When the reaction RuF5* → RuF4* + F* on Ru(0001) precovered with 9.8 O per nm² (1.02 nm² cell) is calculated with rev-vdW-DF2, the Ru-F distance in the transition state (breaking bond) is 2.72 Å, the magnitude of the transition state's imaginary frequency (rigid slab) is 53 cm-1, the net Bader charge on the adsorbate in the transition state is -1.39 e and the zero-point correction to the forward barrier is -0.02 eV.